Formula  System  Theory  Remark  Result
β-Si3N4(0001) with 6.0 NH2 and 6.0 NH per nm²  etch step (*N)2(*NH)Si(OH) + H2O(g) + NH3(g) → (*N)2Si(OH)2···*NH2 + NH3(g) (H2O adding across the Si-N back bond (to *NH), with NH3 as the proton's relay), 1.50 nm² cell  r²SCAN+rVV10  -  ZPE correction to the coadsorption energy of both molecules before reaction 0.16 eV; ZPE correction to the reaction energy (separated reactants → separated products) 0.15 eV
α-cristobalite SiO2(101) with 4.9 single Si-OH groups per nm²  etch step (*O)3Si(OH) + HCl(g) + H2O(g) → (*O)3SiCl + H2O(g) + H2O(g) (HCl replacing OH, with H2O as the proton's relay), cell area 1.63 nm²  r²SCAN+rVV10  a proton is already shared or passed in the adsorbed state  ZPE correction to the coadsorption energy of the two reactant molecules before reaction 0.25 eV